Simulation summary

| compound | symmetry | case | functional | remark | CBM depth below vacuum [eV] |
|---|---|---|---|---|---|
| Dy3InS6 | Pnnm | (100) surface, ending in S over half a plane of Dy, DyS and 2 S, from the bulk band edges | DFT-HSE06 | 4f levels left out | 4.40 |
| Ba$_{2}$Cd(BO$_{3}$)$_{2}$(11-2) slab | No. 12 | top layer O, then O and Ba, from the bulk band edges | DFT-HSE06 | - | 0.81 |
| Sr$_{2}$YTaO$_{6}$(110) slab | No. 87 | top layer O, then 2 Sr, from the bulk band edges | DFT-r2SCAN | - | 0.37 |
| Sr$_{3}$In$_{2}$P$_{4}$(110) slab | No. 58 | top layer P, then In, Sr and P, from the bulk band edges | r2SCAN+rVV10 | - | 3.41 |
| CrO | Cccm | (221) surface, ending in half a plane of Cr over O, from the bulk band edges | r2SCAN+U | - | 2.78 |
| Ca$_{2}$Fe(PO$_{4}$)$_{2}$·4H$_{2}$O(100) slab | No. 2 | top layer O, then H, from the bulk band edges | r2SCAN+U | - | 1.51 |
| AgPtF$_{6}$(112) slab | No. 2 | top layer F, then F and 4 F, from the bulk band edges | DFT-HSE06 | - | 7.22 |
| BiI3-type FeCl$_{3}$(0001) slab | - | top layer 3 Cl, then 2 Fe, from the bulk band edges | r2SCAN+U+rVV10 | - | 5.87 |